Hf2Zr4Ni5Ru (I4mm) by DFT-r2SCAN -> density of states N(E) averaged over approximately EF ± 0.4 eV 0.937 states/eV per atom, maximum phonon frequency at Γ (simulation cell) 215.6 cm^-1
Be3Zn3S4Te2 (P3m1, no. 156) by DFT-PBEsol -> theoretical smallest valence-to-conduction band gap at the same k-point 1.375 eV
BaCaIn2Al2Te8 (P422, no. 89), (001)-plane biaxial strain: -2% by DD-PBE0+SOC -> theoretical smallest valence-to-conduction band gap at the same k-point 1.380 eV
WSTe (P-3m1, no. 164) by rVV10 (remark: without LO-TO splitting) -> highest Γ-point phonon frequency 338 cm^-1
Ag2GaBSe4 (I-4, no. 82) by DFT-PBEsol -> lowest zone-center optical phonon frequency (negative if imaginary) 20.20 cm^-1, mean phonon thermal conductivity κph at a temperature of 300 K 0.899 W/m-K, c-axis lattice thermal conductivity at room temperature 0.730 W/m-K, average κL at room temperature (isotopically pure) 0.906 W/m-K
Zr2WSi2 (P4/mbm, no. 127) by r2SCAN+SOC (remark: doubtful: it includes the strain energy of another functional's geometry) -> E_form -0.78 eV per atom
GaAl2P3 (Imm2, no. 44), uniaxial strain ∥ [100]: +2% by DFT-HSE06 -> theoretical smallest valence-to-conduction band gap at the same k-point 2.668 eV
Pb5C2Ge3 (R3m, no. 160), under an applied pressure of 4 GPa by HSE12s -> volume 24.5 A^3/atom
Na2Pb2S3 (C2/m, no. 12) by DFT-HSE06 -> lowest zone-center optical phonon frequency (negative if imaginary) 24.38 cm^-1
GaPSSe3 (P1) by DFT-r2SCAN -> conduction-band effective mass 0.79 m0
BaSrAuSb (F-43m, no. 216) by MACE-MPA-0 (machine-learned potential) -> lowest zone-center optical phonon frequency (negative if imaginary) 45.42 cm^-1
BeZn3Te4 (P-43m, no. 215), (001)-plane biaxial strain: +3% by DFT-PBEsol -> theoretical smallest valence-to-conduction band gap at the same k-point 1.481 eV
MgAl2Te4 (I422, no. 97) by DFT-r2SCAN -> E_form -0.51 eV per atom
Sr4TeSe3 (R-3m) by r2SCAN+D3(BJ) -> E_form -2.31 eV per atom
RbBa2TaO5 (Immm, no. 71), in the unit cell of RbSr2TaO5 by r2SCAN+D3(BJ)-ATM -> ε∞ (isotropic average) 4.001, direction-averaged n(0) 2.000
Ti2MnVPt4 (Cmmm) by HISS -> net spin moment 0.97 μB per atom
TiSi2C3 (P3m1, no. 156) by PBEsol+DMFT -> largest local d moment surviving at long times in the paramagnet 0.000 μB, maximum equal-time d-shell moment 1.464 μB
TaNbAu2 (P4/mmm), on the lattice of TaNbPd2 by TPSS (remark: doubtful) -> Fermi velocity averaged over the Fermi surface 4.419 10⁵ m/s
CsAcF4 (P4/mmm), +3% uniaxial strain along [001], other dimensions held by WC -> theoretical E_gap 5.98 eV
Ag2VAsO6 (P-1, no. 2) by DFT-PBEsol (remark: doubtful) -> static dielectric constant κ 15.4
YScSi (I4/mmm, no. 139) by DFT-r2SCAN -> K0 79 GPa
HfIn3N4 (Pm-3m, no. 221), (110)-plane biaxial strain: -0.8% by rVV10 -> volume 13.3 A^3/atom
ScCdAu4 (F-43m, no. 216) by DFT-HSE06 -> lowest zone-center optical phonon frequency (negative if imaginary) -40.41 cm^-1
YAlO3 (Pnma), +1.2% uniaxial strain along [100] by DFT-PBEsol -> theoretical smallest valence-to-conduction band gap at the same k-point 5.698 eV